compound, symmetry, method, theoretical energy gap [eV]
PtCd, P4/nmm, DFT-r2SCAN, 0.00